Simulation summary

Task: estimate the rev-vdW-DF2 result for F in-diffusion at the N-terminated ε-TaN(101̄1) surface (F at 1.2 at./nm², from its strongest binding site on the surface to its strongest within 2.15 Å below it) (remark: not checked against measurements; rough, as the saddle is mainly a motion of other atoms; the saddle leads to a state with a displaced host atom).
Answer: zero-point energy correction to the barrier 0.01 eV and prefactor of the rate constant at 300 °C 1.3e+12 s⁻¹